{"formula": "(110)-oriented tetragonal Hf₅Si₄ surface", "sg": "P4₁2₁2", "xc": "r2SCAN", "vacuum work function [eV]": 4.42}
{"formula": "trigonal CaCu₂Se₂", "sg": "P-3m1", "xc": "HSE06", "calculated bandgap [eV]": 1.88}
{"formula": "orthorhombic NdErNi", "sg": "Cmcm", "xc": "r2SCAN", "bulk modulus B0 [GPa]": 52}
{"formula": "Ba3NiRu2O9", "sg": "P63/mmc", "xc": "HSE06", "calculated bandgap [eV]": 2.49}
{"formula": "trigonal Nb₅VC₃", "sg": "P31m", "xc": "r2SCAN", "volume per atom [Å^3/atom]": 13.6}
{"formula": "rhombohedral Ge₆Si₆₅Sb₄", "sg": "R3", "xc": "HSE06", "calculated bandgap [eV]": 0.48}
{"formula": "(0001)-oriented rhombohedral ordered CoGe₀.₅Si₁.₅ surface", "sg": "R-3m", "case": "slab: large", "xc": "r2SCAN", "DFT-r2SCAN adsorption energy of atomic hydrogen [eV]": -0.10, "ΔE_ads(CO) at the r²SCAN level [eV]": -1.06, "difference in adsorption energy (H minus CO) at the r2SCAN level [eV]": 0.96}
{"formula": "(111)-oriented tetragonal Ba₃TiO₅ surface", "sg": "P4/ncc", "xc": "r2SCAN", "remark": "perhaps lowered by a distortion", "surface formation energy [J/m²]": 0.77}
{"formula": "orthorhombic CsLa₂AgTe₄", "sg": "Cmcm", "xc": "r²SCAN+rVV10", "calculated bandgap [eV]": 1.25}
{"formula": "triclinic Mg₂₃SnN₁₆", "sg": "P1", "xc": "r²SCANh", "magnetic moment [μB per atom]": 0.00}
{"formula": "Ag2Al3C", "sg": "P-3m1", "case": "(0001) surface, slab: large", "xc": "RPBE", "adsorption energy of atomic oxygen at the GGA-RPBE level [eV]": 1.91}
{"formula": "Hf2TaOs", "sg": "Fm-3m", "case": "(210) surface", "xc": "r2SCAN", "vacuum work function [eV]": 3.68}
{"formula": "orthorhombic In₆Al₆SbAs₁₁", "sg": "P222₁", "xc": "r²SCAN+rVV10", "shear modulus G [GPa]": 34, "Young's modulus [GPa]": 88}
{"formula": "cubic BeWO₄ (beryllium tungstate)", "sg": "Pm-3n", "case": "(111)-oriented surface", "xc": "r2SCAN", "surface formation energy [J/m²]": 0.30}
{"formula": "trigonal VS₂ (vanadium disulfide)", "sg": "P31m", "xc": "r²SCAN+rVV10", "bulk modulus B0 [GPa]": 44}
{"formula": "triclinic Bi₅As₁₁O₂₃", "sg": "P1", "case": "neutral bismuth vacancy (VBi), Bi-rich", "xc": "r²SCAN+rVV10", "E_f [eV]": 1.70}
{"formula": "Cs2GeSb2", "sg": "C2/c", "case": "start: r²SCAN", "xc": "G0W0 from r²SCAN", "minimum direct G0W0 band gap (r2SCAN starting point) [eV]": 1.54, "r2SCAN-based G0W0 direct–fundamental gap difference [eV]": 0.17}
{"formula": "triclinic Zn₁₁SnTe₈Se₄", "sg": "P1", "xc": "r²SCAN+rVV10", "volume per atom [Å^3/atom]": 26.9}
{"formula": "olivine-type CaMnGeO₄", "xc": "r²SCAN+U", "O₂ evolution overvoltage [V]": 0.54, "Gibbs free energy change for converting adsorbed OH to adsorbed O [eV]": 1.77, "Gibbs free energy of OH adsorption [eV]": 0.49, "absolute deviation of the OH* → O* reaction free energy from 1.6 eV [eV]": 0.17}
{"formula": "rhombohedral Rh₂Si₃Te₃", "sg": "R-3", "xc": "HSE06", "calculated minimum direct band gap [eV]": 1.17}
{"formula": "ZrBi2", "sg": "Pnma", "case": "(210) surface", "xc": "r2SCAN", "surface formation energy [J/m²]": 0.59}
{"formula": "orthorhombic Sr₂LuGaSe₅", "sg": "Cmc2₁", "xc": "r2SCAN", "shear modulus G [GPa]": 24, "Young's modulus [GPa]": 62}
{"formula": "orthorhombic Tl₂TiO₃", "sg": "Cmc2₁", "xc": "HSEsol", "E_form [eV/atom]": -1.88}
{"formula": "(100)-oriented cubic GeAs₄S₈ surface", "sg": "F-43m", "xc": "r²SCAN+rVV10", "depth of the conduction band minimum below the vacuum level in semilocal DFT [eV]": 4.50, "ionisation potential from a semi-local functional [eV]": 5.51}